Crystal & Space group & Case & Theory & Remark & Result \\
\hline
MgCd2Zn2Se5 & I-4m2 & on the lattice of MgHg2Zn2Se5 & hybrid DFT (HSE06) & - & lowest ω_opt(Γ) (< 0 if imaginary) 39.04 cm-1 \\
Hf3TaIn8 & I4/mmm & - & DFT (r2SCAN) & - & E_f -0.12 eV per atom \\
trigonal Zn5MgTe6 & No. 162 & - & DFT (PBEsol) & - & electronic density of states near the Fermi level (within about 0.4 eV) 0.330 states/eV per atom; shear modulus (VRH average) 10.50 GPa; Hill Young's modulus E_H 29.78 GPa; Γ-point frequency of the computational cell's topmost phonon branch 216.5 cm-1; Poisson's ratio (Voigt–Reuss–Hill average) 0.418; aggregate compressional wave velocity V_P 3.356 km s⁻¹ \\
cubic SnPdYLi & No. 216 & - & PET-OMat-S (machine-learned potential) & - & aggregate compressional wave velocity V_P 4.473 km s⁻¹; transverse acoustic velocity v_T in polycrystalline form 2.502 km s⁻¹; θ_D from the mean sound velocity 309.6 K \\
tetragonal ordered MgMnSi0.75Ge0.25 & No. 107 & ε_[110] = +1.5%, uniaxial & HISS & not the ground state; doubtful & strain energy 1.316 meV per atom; axial stress under uniaxial loading (tensile positive) 1.625 GPa \\
rhombohedral ordered Cd0.25Hg0.25Zn0.5S & No. 160 & - & r2SCAN+D3(BJ) & - & volume 22.2 Å3/atom \\
tetragonal HgCs2SiSe4 & No. 121 & - & PBEsol+D3 & - & computed minimum vertical band gap 1.918 eV \\
hexagonal VSe & No. 194 & ε_[0001] = -1%, uniaxial & WC & not the ground state & magnetic moment per atom 1.28 μ_B/atom \\
trigonal Cd4Zn2SeTe5 & No. 156 & - & DFT (r2SCAN) & - & computed band gap E_g 0.96 eV \\
cubic InRbCs2F6 & No. 225 & - & DFT (r2SCAN) & - & static relative permittivity 12.0 \\
orthorhombic ordered Hf0.5Zr0.5B2 & No. 47 & - & mBEEF & - & volume 9.9 Å3/atom \\
tetragonal ZnLuNO & No. 123 & - & hybrid DFT (HSE06) & - & computed band gap E_g 1.24 eV \\